Calculated properties

According to r2SCAN, a (001) film of TaSn (about 11 Å thick, with Pb for the outermost Sn) has an electronic density of states near the Fermi level (within about 0.2 eV) of 0.438 states/eV per atom.